clean Mo(110), surface Mo atom (bonded to 10 Mo, and to 2 C and Ru of the adsorbate; 0.1 Å above the adsorbate-free surface's top heavy atom) beside intact adsorbed (benzene)(1,3-cyclohexadiene)ruthenium, coverage 0.89 per nm²
functional: r²SCAN+rVV10
remark: partly dissociated, with a bond stretched by over 18%
smallest bonded Mo–Mo distance: 2.73 angstrom
d_max(Mo–Mo): 3.19 angstrom
minimum substrate–adsorbate bond length d(Mo–C): 2.36 angstrom
Mo-C bond length to adsorbate (max): 2.50 angstrom
Mo(surface)-Ru(adsorbate) bond distance: 3.03 angstrom